crystal  symmetry  system  method  E$_{strain}$ [meV/atom]  average in-plane stress (tensile positive) [GPa]
ZnPbP$_{2}$  No. 122  (001) biaxial strain, ε = +1%  DFT (r2SCAN)  1.434  0.951